Simulation summary

| compound | case | functional | remark | result |
|---|---|---|---|---|
| (101) α-cristobalite SiO2 bearing 4.9 CH3 groups bonded to Si per nm² | etch step (*O)3Si(CH3) + HF(g) → (*O)2SiF(CH3) + *OH (HF breaking the Si-O back bond), 1.63 nm² cell | rev-vdW-DF2//r2SCAN+rVV10 | r2SCAN+rVV10 missed its lab check on barriers; a higher saddle may lie on the way; the saddle covers only a later part of the step | activation energy from the adsorbed state 1.31 eV; TS energy relative to isolated reactants 0.90 eV |
| bare InP(110) | etch step *InF + F2(g) → *InF-F + F (on 1 P), where F is shared with In (F2 splitting its F-F bond; once the site has reacted with 1 F2), 1.47 nm² cell | HSE06-D3(BJ)//r2SCAN+rVV10 | not checked against measurements; a barrierless path may exist; a higher saddle may lie on the way; a lower path may exist; the saddle covers only a later part of the step | barrier height measured from the initial state of the reaction path 0.17 eV; transition state energy with respect to the separated reactants -5.68 eV |
| Si(111) covered by 1 ML H (one per top Si atom) | etch step (*Si)2SiF2 + HF(g) + NH3(g) → (*Si)SiF3 + *SiH + NH3(g) (HF breaking the Si-Si back bond, with NH3 as the proton's relay; once the site has reacted with 1 HF), 1.15 nm² cell | RPBE//r2SCAN+rVV10 | r2SCAN+rVV10 missed its lab check on barriers | activation energy from the adsorbed state 1.16 eV |
| hydroxylated ZrO2 (monoclinic) (001), 7.5 bridging OH/nm^2 | reaction O-H* + Ta(NtBu)(NEt2)3 → O-Ta(NtBu)(NEt2)2* + HNEt2 (first ligand exchange), 1.07 nm² cell | ωB97M-V//r2SCAN+rVV10 | r2SCAN+rVV10 missed its lab check on barriers; a lower path may exist; crowded by its periodic images | activation energy from the adsorbed state 0.38 eV; ETS relative to separated reactants -1.38 eV; barrier for the back reaction of the adsorbed products 0.70 eV |
| bare rutile GeO2(110) | etch step HF(g) → F (on 1 Ge) + H (on 1 O) (HF splitting its H-F bond, starting over Ge and O), 1.07 nm² cell | r2SCAN+rVV10 | not checked against measurements; no saddle was found; sensitive to the slab's thickness | forward barrier from the starting geometry of the path 0.00 eV |
| β-Si3N4(0001) with NH2 and NH coverages of 6.0 and 6.0 nm⁻² | etch step (*N)SnF3 + HF(g) → *NH + SnF4(g) (HF breaking the last Sn-N back bond; once the site has reacted with 2 HF; Sn in place of the reacting Si atom; the site also has a dative bond to *NH; the site also has a dative bond to *NH2), 1.50 nm² cell | r2SCAN+rVV10 | this method missed its lab check on barriers | activation energy from the adsorbed state 1.27 eV |
| wurtzite ZnO(10-10), hydroxylated with 3.0 nm⁻² terminal OH, 3.0 nm⁻² bridging OH and 3.0 nm⁻² H2O | reaction O-H* + SiCl4 → O-SiCl3* + HCl (first ligand exchange), 1.34 nm² cell | rev-vdW-DF2//r2SCAN+rVV10 | r2SCAN+rVV10 missed its lab check on barriers; a barrierless path may exist; a higher saddle may lie on the way; a lower path may exist; the saddle covers only part of the step | barrier height with respect to an intermediate 1.71 eV; ETS relative to separated reactants 0.46 eV; reverse barrier from an intermediate 1.24 eV |
| hydroxylated anatase-phase TiO2 (001), terminal OH site density 4.7 per nm² | reaction OH* + phenol → OPh* + H2O (surface group's replacement), 1.28 nm² cell | RPBE//r2SCAN+rVV10 | not checked against measurements | activation energy from the adsorbed state 1.03 eV; ETS relative to separated reactants 1.02 eV; barrier for the back reaction of the adsorbed products 0.17 eV; overall activation energy, largest rise from any state to a later one, with desorption included 1.03 eV |
| AlN(10-10) with all top-layer Al and N atoms singly terminated by NH2 and H, respectively | etch step *Al + *NH2 + HF(g) + NH3(g) → *Al-F + NH3(g) + NH3(g) (HF turning NH2 into NH3, with NH3 as the proton's relay), 0.93 nm² cell | r2SCAN+rVV10 | not checked against measurements; a barrierless path may exist; a higher saddle may lie on the way; the saddle covers only a later part of the step | forward barrier from the starting geometry of the path 0.34 eV; TS energy relative to isolated reactants -1.11 eV |
| In0.5Ga0.5As(110) (clean surface) | etch step *GaF + HF(g) → *GaF-F + H (on 1 As) (HF splitting its H-F bond; once the site has reacted with 1 HF), 1.46 nm² cell | RPBE//r2SCAN+rVV10 | not checked against measurements; a higher saddle may lie on the way; the alloy is an ordered stand-in | activation energy from the adsorbed state 1.06 eV; TS energy relative to isolated reactants 0.47 eV; Ea (reverse) 0.25 eV |
| (10-14) facet of NiCl2 | ligand transfer Cl* + CH3COOH → CH3COO* + HCl, which hands CH3COO to a top Ni atom (originally bonded to 5 Cl), 1.44 nm² cell | rev-vdW-DF2//r2SCAN+rVV10 | r2SCAN+rVV10 missed its lab check on barriers | activation energy from the adsorbed state 1.19 eV; transition state energy with respect to the separated reactants 0.31 eV; ETS − E_products(ads) 0.01 eV; overall energy barrier, desorption included (largest energy rise from any state to any later state) 1.24 eV |
| OH/H-terminated Si0.5Ge0.5(100) (OH on Si and H on Ge in each dimer, alternating sides of the row) | etch step (*Ge)2(*GeH)Si(OH) + H2O(g) + H2O(g) → (*Ge)(*GeH)Si(OH)2 + *GeH + H2O(g) (H2O breaking the Si-Ge back bond, with a second H2O as the proton's relay), at the Si that starts bonded to O at 1.66, Ge at 2.39, Ge at 2.39 and Ge at 2.46 Å, whose 2.39 Å bond breaks, 1.22 nm² cell | rev-vdW-DF2//r2SCAN+rVV10 | r2SCAN+rVV10 missed its lab check on barriers; one random arrangement of the alloy | activation energy from the adsorbed state 1.51 eV; TS energy relative to isolated reactants 0.24 eV; transition-state energy relative to the adsorbed products 1.06 eV |
| 2×1-reconstructed Ge(100) with each dimer atom terminated by one H | reaction Ge-H* + SiH2(NEt2)2 → Ge-NEt2* + SiH3(NEt2) (ligand's swap with surface hydrogen), 1.28 nm² cell | HSE06-D3(BJ)//r2SCAN+rVV10 | not checked against measurements; a lower path may exist | activation energy from the adsorbed state 1.50 eV; ETS relative to separated reactants 0.68 eV; barrier for the back reaction of the adsorbed products 0.86 eV; overall activation energy, largest rise from any state to a later one, with desorption included 1.50 eV |
| adsorbate-free Ni(111) | reaction H2 → H* + H* (dissociative adsorption), 0.83 nm² cell | RPBE//r2SCAN+rVV10 | r2SCAN+rVV10 missed its lab check on barriers | activation energy from the adsorbed state 0.09 eV; ETS relative to separated reactants 0.12 eV; energy barrier of the reverse step 0.87 eV; overall energy barrier (largest rise from any state to a later one) 0.12 eV |
| otherwise H-terminated Ge(111) | reaction Cl* + H* → HCl(g) (recombinative desorption) at two neighbouring top atoms (Ge-Cl and Sn-H), 1.25 nm² cell | RPBE//r2SCAN+rVV10 | r2SCAN+rVV10 missed its lab check on barriers; no saddle was found | activation energy Ea 1.21 eV |
| TiN(111) capped by a complete NH layer occupying the next N layer's sites | reaction N-TiI3* + NH3 → N-TiI2(NH2)* + HI (co-reactant's ligand exchange; following N-H* + TiI4 → N-TiI3* + HI; the grafted Ti is bonded to one N and two NH of the surface), 0.93 nm² cell | r2SCAN+rVV10 | this method missed its lab check on barriers; a higher saddle may lie on the way; the reference surface isn't in its lowest form | activation energy from the adsorbed state 1.83 eV; ETS relative to separated reactants 1.07 eV; reverse barrier from an intermediate 0.26 eV; overall activation energy, largest rise from any state to a later one, with desorption included 2.02 eV |